Calculated properties

Mo4ReS8Se2 (Cm), sheet, 2 layers
functional: HSE06+D3(BJ)
work function: 4.07 eV